Computed values

formula, space group, system, functional, remark, result
BaCdS2, Pnma, "(001) face, 20.7 Å slab", LDA, -, surface energy 0.70 J/m2
Ca2Pt4NiGe3, P-4m2, "neutral H interstitial, 30-atom cell, from the pure elements", PET-MAD-S 1.6 (machine-learned potential), -, formation energy -0.09 eV
MgTe2, Pnnm, "(010) surface, 7.0 Å film", PBEsol, -, electron affinity 4.14 eV
AlPSSe3, P1, "I substituting for S, 1 in 8", HSE06, -, calculated widest gap near the Fermi level 1.077 eV; calculated gap between filled and empty levels 1.077 eV; net spin moment of the cell 1 μB; largest spin moment on one atom 0.251 μB
Sr2Ca2La4In7Sn, Cm, close pair, PBEsol, -, density of states within about 0.4 eV of the Fermi level 0.681 states/eV per atom; interaction energy of the pair (negative for attraction) 0.059 eV
Mg2Rh, I4/mmm, "(110) face, 11.2 Å slab", r²SCAN, doubtful, density of states within about 0.2 eV of the Fermi level 0.448 states/eV per atom
IrN2, P21/c, -, MACE-MPA-0 (machine-learned potential), doubtful, volume 9.3 Å³/atom
K2Ca2PAs, P4mm, "V_{Ca} (q = 0) defect, supercell of 24 atoms", r²SCAN+D3(BJ)-ATM, -, net spin moment of the cell 2 μB; largest spin moment on one atom 0.355 μB
Ag6Au, Fmmm, -, WC, -, density of states within about 0.4 eV of the Fermi level 0.263 states/eV per atom
MoRu2, -, "(0001) film, t ≈ 13 Å, outermost Ru atoms replaced with Fe", r²SCAN, -, density of states within about 0.2 eV of the Fermi level 1.220 states/eV per atom; spin polarisation near the Fermi level -53.65 %; largest spin moment on one atom 3.059 μB
LaCu2Al3, P6/mmm, "Pd_{Cu} defect, 1 out of 18", PBEsol, -, density of states within about 0.4 eV of the Fermi level 0.332 states/eV per atom
FePt2, I4/mmm, "(110) surface, 9.6 Å film", r²SCAN, -, work function 5.06 eV
Y2Sc2CdIn11, Cm, two dopants in close proximity, HSE06, doubtful: it includes the strain energy of another functional's geometry, interaction energy of the pair (negative for attraction) -0.108 eV
In2Al3P3As2, Cm, -, HSE06, -, calculated widest gap near the Fermi level 2.035 eV; calculated gap between filled and empty levels 2.035 eV
In2GaAl3Sb6, P-4m2, "V_{In} (q = 0) defect, 24-atom cell, chemical potentials of the pure elements", PET-OMAD-S (machine-learned potential), -, formation energy 2.38 eV
ordered In0.375Al0.625N, Cm, "V_{N} (q = 0) defect (site 5 of 8), 48-atom cell, chemical potentials of the pure elements", PBEsol, -, formation energy 2.09 eV
UBi2O6, P-3m1, "(11-20) face, 7.7 Å slab", HSE06, -, calculated band gap 3.01 eV
Ir2PtNiAl4, P4mm, "Zn_{Ir} defect (8-fold site), 1 out of 8", HSE06, -, substitution energy 2.70 eV
Hf4NiSi, P4/mcc, -, r²SCAN-L, doubtful: it includes the strain energy of another functional's geometry, formation energy -0.49 eV/atom
Ca2Rh, I4/mcm, -, PBEsol, without LO-TO splitting, highest zone-center phonon 217 cm-1
Al6PAs5, Cm, "V_{Al} (q = 0) defect (site 3 of 4), supercell of 36 atoms", PBEsol, doubtful, net spin moment of the cell 0.158 μB; largest spin moment on one atom 0.019 μB
Sr2InSn, P2_1/m, "La_{Sr} defect (next to 4 In and 3 Sn), 1 out of 16", r²SCAN, -, lattice constant a 6.619 Å; lattice constant b 4.661 Å; lattice constant c 9.630 Å; mean distance from the doped site to its 7 nearest neighbours 3.453 Å; change in volume per atom -0.580 %
Bi3TaO7, C2221, "neutral O interstitial, 44-atom cell, from the pure elements", MACE-MPA-0 (machine-learned potential), -, formation energy 0.82 eV
Ru2IrO6, P-3m1, "(10-11) face, 11.2 Å slab", LDA, -, work function 6.10 eV